{"formula": "orthorhombic rubidium platinum phosphide (Rb₂PtP₂)", "sg": "Cmcm", "case": "on the lattice of Cs2PtP2", "xc": "DFT-HSE06", "calculated band gap [eV]": 1.67}
{"formula": "SrCaAg4S4", "sg": "C2/m", "case": "on the lattice of BaCaAg4S4", "xc": "DFT-HSE06", "calculated band gap [eV]": 1.73}
{"formula": "In5AlP4As2", "sg": "P3m1", "xc": "DFT-HSE06", "calculated band gap [eV]": 1.25}
{"formula": "In3AsS3", "sg": "Cm", "case": "+4.5% uniaxial strain along [001], other dimensions held", "xc": "RS-DDH", "calculated band gap [eV]": 0.93}
{"formula": "Be3ZnSe4", "sg": "P-43m", "case": "at 2.5 GPa", "xc": "DFT (LDA)", "calculated band gap [eV]": 2.70}
{"formula": "NiAs-type SnIr", "case": "+1% biaxial strain in the (11-20) plane", "xc": "DFT-HSE06", "calculated band gap [eV]": 0.00}
{"formula": "K2Cd2SSe2", "sg": "C2/m", "xc": "optB86b-vdW", "calculated band gap [eV]": 1.28}
{"formula": "triclinic AsP₇S₁₂", "sg": "P1", "xc": "HISS+SOC", "calculated band gap [eV]": 3.43}